When RbTl2CO3F (P21/m, #11) is calculated with HSE06 (remark: doubtful: the cell and its end members may not have kept one structure), the mixing enthalpy with respect to P63/m Tl3CO3F and P63/m Rb3CO3F is -12.95 meV/atom.